First-principles data

Zn8Ta(100) (space group #139), 8.2-Å-thick slab; DFT-HSE06 (remark: doubtful: it includes the strain energy of another functional's geometry); surface energy 0.88 J m-2